Computed values

According to PBEsol, Sr2SbBr (space group R-3m, No. 166) (remark: doubtful) has a CBM effective mass of 0.22 m_e. According to MS-B86bl, a neutral Sc vacancy (3-fold site) in Sc3GeN2 (space group P63/mmc) (36-atom cell, from the pure elements) (remark: doubtful: it includes the strain energy of another functional's geometry) has a formation enthalpy of 3.89 eV. At the SevenNet-l3i5 (machine-learned potential) level, ordered Ta0.25Nb0.75Zn3 (space group P-6m2, No. 187) shows a bulk elastic modulus of 85 GPa. At the r2SCAN-L level, In4Bi (space group C2/m) shows a computed energy gap of 0.00 eV. At the MACE-MPA-0+D3(BJ) (machine-learned potential) level, a phosphorus-on-sulfur substitution (site 2 of 3) in Zr2TiS6 (zirconium titanium sulfide) (space group P-3m1, No. 164) (1 of 24 replaced) shows a substitution energy of 2.39 eV. According to HSE06, intermetallic LaPtAu3 (space group Imm2, No. 44) has a N(E) within ~0.4 eV of EF of 0.341 states/eV per atom, a Voigt–Reuss–Hill shear modulus of 13.69 GPa, a Young's modulus E in the Hill approximation of 39.44 GPa, a maximum zone-centre vibrational frequency of the computational cell of 179.8 cm⁻¹, a ν_VRH of 0.441 and a polycrystalline longitudinal sound velocity of 2.983 km/s. At the PET-OMat-S (machine-learned potential) level, ordered In0.25Al0.75As0.75P0.25 (space group Pm, No. 6) shows a bulk elastic modulus of 65 GPa. At the HSE06 level, a zirconium-on-tin substitution in Sn2TiO4 (tin titanium oxide) (space group P4_2/mbc, No. 135) (1 of 8 replaced) (remark: doubtful: it includes the strain energy of another functional's geometry) shows a substitution energy of -2.31 eV.